Calculated properties

According to r2SCAN+rVV10 shifted to the HSE06 gap, β-TeI has a refractive index at long wavelengths of 3.43, an electronic permittivity of 11.7, a refractive index at 589 nm of 4.93, a birefringence at long wavelengths of 0.537, a birefringence at 589 nm of 1.811 and an onset of direct absorption at 1 per μm of 1.72 eV. Experiment gives TeI (α, P-1) an electronic permittivity of 12.
At the r2SCAN level, Ca5Ge2As6 (Pbam) shows a nearest neighbours (Ge–As) of 2.43 Å and a nearest neighbours (Ca–As) of 2.96 Å.